Computed values

crystal & symmetry & case & method & computed widest gap near the Fermi level [eV] & computed gap between filled and empty levels [eV] \\
\hline
B$_2$NP & P3m1, trigonal & neutral boron-site vacancy (V$_\text{B}$) (3-fold site), supercell of 36 atoms & rSCAN & 0.310 & 0.000 \\